* AuSn₄, (001)-oriented film, around 10 angstroms thick, outermost tin swapped out for silver: r²SCAN vacuum work function 4.15 eV